Simulation summary

## Mg4Al3 (C2/m)
DFT-r2SCAN results
V/N: 19.5 Å³ per atom

## NaIn (Fd-3m)
DFT-r2SCAN results
optical absorption per unit volume of a small spherical particle in water between 400 and 700 nm: 8.8 μm²/μm³
optical absorption per unit volume of a small spherical particle in water between 700 and 1350 nm: 3.4 μm²/μm³

## TaNbC (C2/m)
DFT-r2SCAN results
remark: metallic, and in good metals electrons carry most of the heat
B/G: 1.92
v_l: 6.15 km/s
shear-wave speed c_s: 3.41 km/s
average sound velocity: 3.80 km/s
Θ_D: 470 K
minimum phonon thermal conductivity: 1.2 W/m·K

## Ba3SrCo4O12 (Pmm2)
r2SCAN+U results
effective mass of electrons: 21.00 mₑ